When Mg3CaAsSe2Cl [Immm] is calculated with PBE0, the calculated electronic band gap is 2.50 eV.

We ran MS2 on BiPtBaO6 [P312] (+1% uniaxial strain along [11-20], other dimensions held) and found that its calculated electronic band gap is 0.00 eV.

When Sn2Ag [I4/mcm] is calculated with HISS, the calculated electronic band gap is 0.00 eV.

When InCuMg2S4 [I-42m] is calculated with hybrid DFT (HSE06), the calculated electronic band gap is 2.43 eV.

When Ga2AlAu3O6 [C2/m] (on the lattice of Ag3AlGa2O6) is calculated with GW (G₀W₀@r2SCAN), the calculated electronic band gap is 1.21 eV.

We ran DFT (r2SCAN) on NaHO [Cmc2_1] and found that its calculated electronic band gap is 4.21 eV.

When ordered In0.25Ga0.75Te0.5S0.5 [P3m1] (at 1.5 GPa) is calculated with HSE06+D3(BJ), the calculated electronic band gap is 0.69 eV.

When ScRbTe2 [P6_3/mmc] is calculated with DD-PBE0, the calculated electronic band gap is 1.70 eV.

We ran hybrid DFT (HSE06) on SnZnCu2S4 [I-4] and found that its calculated electronic band gap is 1.31 eV.

We ran hybrid DFT (HSE06) on MgHg2Zn2Te5 [R3m] (on the lattice of CdHg2Zn2Te5) and found that its calculated electronic band gap is 1.03 eV.

We ran BEEF-vdW on NbTaSi2C4 [P3m1] (-2.4% uniaxial strain along [11-20], other dimensions held) and found that its calculated electronic band gap is 0.00 eV.

We ran N12-SX on Zn4BeS3Te2 [R3m] and found that its calculated electronic band gap is 1.50 eV.

We ran hybrid DFT (HSE06) on Sn2W2S3Se5 [Pm] and found that its calculated electronic band gap is 0.00 eV.

When Ca2PI [P-3m1] is calculated with HSE03, the calculated electronic band gap is 1.91 eV.

When Al3AsSb2 [P3m1] is calculated with hybrid DFT (HSE06), the calculated electronic band gap is 1.10 eV.

We ran hybrid DFT (HSE06) on Zn3CuSc3Si2 [P-62m] and found that its calculated electronic band gap is 0.00 eV.

We ran DD-r2SCANH+SOC on In2GaAl2N5 [I-4m2] and found that its calculated electronic band gap is 2.57 eV.

We ran HSE12 on ScCa2C3 [Immm] (on the lattice of Ca2ScO3) and found that its calculated electronic band gap is 0.00 eV.

When stannite SnCoAg2S4 (+1.6% biaxial strain in the (100) plane) is calculated with hybrid DFT (HSE06), the calculated electronic band gap is 1.51 eV.

We ran optB88-vdW on MoTiZr [I4mm] and found that its calculated electronic band gap is 0.00 eV.

When ordered GeS0.5Se1.5 [Cm] is calculated with GW (G₀W₀@r2SCAN), the calculated electronic band gap is 2.76 eV.

We ran HSE12 on Sn4HgSeTe4 [R3m] (remark: doubtful) and found that its calculated electronic band gap is 0.61 eV.

When BiAuCa2 [Fm-3m] (-1.5% biaxial strain in the (001) plane) is calculated with DFT (r2SCAN), the calculated electronic band gap is 0.19 eV.

When ZnCd2MgSO3 [Pm] (-0.8% uniaxial strain along [010]) is calculated with hybrid DFT (HSE06), the calculated electronic band gap is 1.64 eV.